First-principles data

Within r2SCAN meta-GGA, HfV$_3$Bi$_2$ (Cmcm, orthorhombic) (remark: doubtful) is found to have a ρ of 10.02 g cm⁻³, a ⟨d$_{NN}$⟩ of 2.737 Å, a unit-cell parameter a of 6.079 Å, a lattice parameter b of 13.42 Å, a cell parameter along the c axis of 6.087 Å and an average distance between V and its 4 nearest neighbours of 2.658 Å.
Within r²SCAN+D3(BJ), In substituting for Hf in Hf2ZrTiSe8 (C2/m) (1 in 8) is found to have a calculated largest energy gap near the Fermi level of 0.394 eV and a calculated E$_{LUMO}$ − E$_{HOMO}$ of 0.000 eV.
Within DFT-LDA, the (010) surface of AgTlS (Pnma) (6.5 Å film) is found to have an E$_{vac}$ − E$_{VBM}$ of 5.15 eV.
Within DFT (PBEsol), the (110) face of cubic BaF$_2$ (Fm$\bar{3}$m, cubic) (thickness t = 8.7 Å) is found to have an E$_{vac}$ − E$_{CBM}$ of 0.74 eV.
Within PET-MAD-S 1.6 (machine-learned potential), Ti at the Ta position in MgTaNi$_2$ (P4/mmm, tetragonal) (substitution level 1/8) is found to have a substitutional energy of -0.59 eV.
Within r2SCAN meta-GGA, the (110) surface of TiNi3Zn2 (P4/mmm) (7.7 Å film) is found to have a surface energy per unit area of 1.81 J/m².
Within rVV10, the (110) face of Zr$_8$N$_3$O$_2$ (C2/m, monoclinic) (thickness t = 11.0 Å) is found to have a density of electronic states g(E) within roughly 0.2 eV on either side of the Fermi level of 0.712 states/eV per atom.
Within r2SCAN meta-GGA, a (100) film of Na3CrO4 (about 10 Å thick (on the ordered crystal's own axes), with S for the outermost O) is found to have an E$_{vac}$ − E$_{CBM}$ of 4.72 eV.
MnAgCuAl (F$\bar{4}$3m, cubic) was studied in SOGGA, where its largest local spin magnetic moment μ$_{spin}$ equals 3.544 μB, its magnetocrystalline anisotropy energy (MAE, easy axis positive) equals 0.000 meV/atom, its volumetric magnetocrystalline anisotropy K$_{mc}$ (positive for easy axis, negative for easy plane) equals 0.000 MJ/m³ and its orbital contribution to the magnetic moment of the most magnetic element equals 0.003 μB.
Within r²SCAN+rVV10, Cu at the Pd position (site 1 of 3) in Sr$_2$Pd$_4$ZnP$_3$ (P$\bar{4}$m2, tetragonal) (substitution level 1/16) is found to have a density of electronic states g(E) within roughly 0.4 eV on either side of the Fermi level of 0.431 states/eV per atom.
Ru$_2$Co$_2$NiAl$_5$ (Amm2, orthorhombic) was studied in DFT (PBEsol), where its net magnetization equals 0.01 Bohr magnetons per atom.
MnGaGe (P4/nmm, tetragonal) was studied in PET-OMat-S (machine-learned potential), where its bulk elastic modulus equals 104 GPa.
Within HSE06 hybrid DFT, Bi at the Te position (site 4 of 4) in HgZn$_3$Te$_4$ (R3m, rhombohedral) (substitution level 1/16) is found to have a calculated E$_{LUMO}$ − E$_{HOMO}$ of 0.000 eV.
Within optPBE-vdW, the (0001) face of CmCl$_3$ (P6$_3$/m, hexagonal) (thickness t = 8.2 Å) is found to have an E$_{vac}$ − E$_{CBM}$ of 4.47 eV.
Within PET-OMAD-S (machine-learned potential), TaW$_6$ (I4/mmm, tetragonal) is found to have a bulk elastic modulus of 275 GPa.
Ba$_4$Zn$_6$TlGaSn$_8$ (I$\bar{4}$2m, tetragonal) was studied in PET-OMat-S (machine-learned potential), where its formation enthalpy equals -0.40 eV per atom.